Computed values

a-InGaZnO4 obtained at a quenching rate of 3 K ps⁻¹, Ga atom (bonded to 4 O; 3.44 Å from the defect) at interstitial H (charge -1; as a hydroxyl; nearest metals In at 2.3 Å, Ga at 2.5 Å, In at 2.5 Å, Ga at 2.8 Å and Zn at 3.0 Å) | HSE06 on r2SCAN geometries (remark: such values missed their lab check; a learned potential made the glass; metals trap two of the electrons, and in HSE06 such forms are almost never as stable as charge +1) | NQCC C_Q for Ga-71: 21.3 MHz